Crystal	Symmetry	Theory	Formation enthalpy [eV per atom]
Al3AgSn	Cm, No. 8	DFT-PBE	0.1
SrCaNiF6	Aea2, No. 41	PBE+U	-3.5